Simulation summary

r²SCAN gives orthorhombic YSn in Cmcm an elastic shear modulus of 37.4 GPa, a Young's modulus of elasticity of 95.3 GPa, a Poisson's ratio of 0.27, a crystallographic density D_x of 6.26 g/cc, a bulk modulus under hydrostatic loading of 69.7 GPa and an A^U of 1.9.
r2SCAN+rVV10 predicts that orthorhombic TaICl3 in Immm has a Ta 5d orbital occupancy per atom of 3.6, an I 5p orbital occupancy per atom of 5.2, an occupied I 5p band center relative to the valence band maximum of -1.78 eV, a Cl 3p orbital occupancy per atom of 5.3 and an occupied Cl 3p band center relative to the valence band maximum of -3.48 eV.
HSE predicts that monoclinic Cs2Ag2PbBr6 in C2/m has a calculated direct band gap of 3.06 eV, a calculated SOC-corrected band gap of 2.69 eV and a calculated direct gap E_g,dir with spin-orbit coupling included of 2.79 eV.
r²SCAN gives tetragonal Li4IrO5 in I4/m an energy separation to the next valence band of the same spin of 0.00 eV.
r²SCAN predicts that hexagonal LuAuAl in P-62m has an unscreened plasma energy of the conduction electrons of 4.03 eV, a minimum principal-axis bare plasma energy ħω_p,min of 3.43 eV, an energy of the lowest-lying plasmon of 14.97 eV, a plasmonic FOM (−Re ε/Im ε) at 633 nm of 0.10, an α_s (opaque sample) of 43 % and a luminous transmittance of a 10 nm thick film of 24 %.
r2SCAN+U+rVV10 gives monoclinic Ca5Mn3Cl16 in Cm a volume per atom of 26 Å³/atom.
r²SCAN predicts that tetragonal SrCu2Sb2 in P4/nmm has a ρλ along the worst axis of 54.3 ×10⁻¹⁶ Ω m².
r2SCAN+U+rVV10 gives tetragonal KVCl4 in I4_1/amd a saturation magnetization of 0.12 T.
r²SCAN predicts that Y3Zn2Al in P-3m1 has a nearest-neighbour bond length d(Y–Zn) of 3.07 Å and a nearest-neighbour bond length d(Y–Al) of 3.10 Å.
HSE gives cubic InMo4Se8 in F-43m a largest sphere-integrated Mo moment magnitude of 0.25 Bohr magnetons.
HSE gives orthorhombic Ca4BiNSe in Cmcm a calculated energy gap of 1.5 eV.
r²SCAN gives cubic ScNi3 in Pm-3m an average QTAIM charge of Sc of 1.50 e and an average QTAIM charge of Ni of -0.50 e.
r²SCAN predicts that orthorhombic VCr2Si in Ama2 has a volume per atom of 12 Å³/atom.
r²SCAN predicts that tetragonal Ag2MnGeS4 in I-42m has a distance to the convex hull of 22 meV/atom, an atomization energy per atom of 3.58 eV/atom and a crystallographic density D_x of 4.43 g/cc.
r2SCAN+U predicts that monoclinic Zn3Ni2Mn4O12 in C2/c has a depth of the other spin channel's band edge below the valence band maximum of 0.67 eV and an opposite-spin CBM relative to the overall CBM of 1.31 eV.
r²SCAN gives orthorhombic Ti3RhGe2 in Immm an unscreened plasma energy of the conduction electrons of 3.30 eV, a minimum principal-axis bare plasma energy ħω_p,min of 2.64 eV, an energy of the lowest-lying plasmon of 18.40 eV, a plasmonic FOM (−Re ε/Im ε) at 633 nm of 0.05, an α_s (opaque sample) of 45 % and a luminous transmittance of a 10 nm thick film of 26 %.
r²SCAN predicts that SrScZn4 in P6/mmm has an unscreened plasma energy of the conduction electrons of 3.93 eV, a minimum principal-axis bare plasma energy ħω_p,min of 2.47 eV, an energy of the lowest-lying plasmon of 11.57 eV, a plasmonic FOM (−Re ε/Im ε) at 633 nm of 0.30, an α_s (opaque sample) of 44 % and a luminous transmittance of a 10 nm thick film of 32 %.
r²SCAN predicts that orthorhombic YNiGeSi in Cmcm has a bulk modulus K of 120 GPa.
r2SCAN+rVV10 predicts that CsKAuP in P21/m has a P 3p orbital occupancy per atom of 4.5 and an occupied P 3p band center relative to the valence band maximum of -1.76 eV.
r²SCAN gives orthorhombic LaPd10Pt2 in Fmmm a width of the hyperbolic region of 0.00 eV and a mean imaginary dielectric constant ε₂ due to interband transitions at wavelengths of 800 to 2500 nm of 54.
r2SCAN+rVV10 gives tetragonal SrPdAgSb2 in I-4m2 an enthalpy of formation of -0.6 eV/atom.
r²SCAN gives tetragonal La3Cu2Zn in P4/mmm an interband imaginary permittivity ε″ at 0.5 eV of 55, an interband imaginary permittivity ε″ at 0.75 eV of 32, an interband imaginary permittivity ε″ at 1 eV of 23, an interband imaginary permittivity ε″ at 1.25 eV of 20, an interband imaginary permittivity ε″ at 1.5 eV of 21 and an interband imaginary permittivity ε″ at 2 eV of 17.
r²SCAN gives tetragonal NaCe2Se4 in I-42d a largest magnetic moment from the spin density integrated over an atomic sphere of 0.74 Bohr magnetons and an energy difference E_non-AM − E_AM between the most stable non-altermagnetic and altermagnetic orders of -16 meV per magnetic atom.
r²SCAN predicts that hexagonal SrPd3In2 in P6_3/mmc has a plasma energy ħω_p of 5.54 eV, an rms band velocity at the Fermi level of 7.77 ×10⁵ m/s, a product of resistivity and mean free path of 13.1 ×10⁻¹⁶ Ω m², a lowest plasma frequency ω_p of 4.44 eV, a maximum plasma frequency of 6.02 eV and a ρ × λ (best axis) of 11.0 ×10⁻¹⁶ Ω m².
r²SCAN predicts that cubic ZrNi4Rh in F-43m has a volume per atom of 13 Å³/atom.
r²SCAN gives monoclinic Ba2PtAuZn in P2_1/m an average QTAIM charge of Ba of 1.18 e, an average QTAIM charge of Pt of -1.23 e, an average QTAIM charge of Au of -1.29 e and an average QTAIM charge of Zn of 0.15 e.
r²SCAN predicts that rhombohedral Y3MgNi14 in R3m has a d ln M/d ln V of 2.07 and a bulk modulus under hydrostatic loading of 151 GPa.
r2SCAN+SOC predicts that triclinic C10H8FNO2S in P-1 has a SOC-induced valence-band spin splitting of 0.00 meV, a valence-band spin-splitting coefficient α of 0.00 eV Å, a conduction-band spin splitting of 0.00 meV and a conduction band spin splitting parameter α_c of 0.00 eV Å.
r²SCAN predicts that tetragonal ordered Hf0.5Zr0.5Ir2Zn in P4/mmm has an enthalpy of formation of -0.8 eV/atom.
HSE gives monoclinic C14H16N6O4 in P2_1 a calculated direct band gap of 4.90 eV and a calculated SOC-corrected band gap of 4.81 eV.
r²SCAN predicts that orthorhombic Hg2ZnO3 in Cmc2_1 has an interband imaginary permittivity ε″ at 0.5 eV of 6.1, an interband imaginary permittivity ε″ at 0.75 eV of 4.8, an interband imaginary permittivity ε″ at 1 eV of 4.2, an interband imaginary permittivity ε″ at 1.25 eV of 4.0, an interband imaginary permittivity ε″ at 1.5 eV of 3.5 and an interband imaginary permittivity ε″ at 2 eV of 3.1.
r²SCAN gives Y5ZrAg4 in P4/mmm a volume per atom of 25 Å³/atom.